Simulation summary

| formula | functional | remark | activation barrier from the separately adsorbed reactants [eV] |
|---|---|---|---|
| cyclo[C(CHC)CHCHCHCH]* + O* → cyclo[C(CHC)CCHCHCH]* + OH* on Ru(0001) | rev-vdW-DF2 | this method missed its lab check | 1.87 |
| reaction Mo(Cp)* + H* → Mo* + CpH* on Mo(321) | rev-vdW-DF2 | this method missed its lab check; the saddle is only one stage's, and another may be higher; DFT didn't follow the whole path | 1.72 |